{"formula": "Pt2 S1 Se1", "sg": "P-6m2", "case": "on the lattice of Ni2SSe", "xc": "PBE", "remark": "without LO-TO splitting", "top zone-centre optical mode [cm^-1]": 290}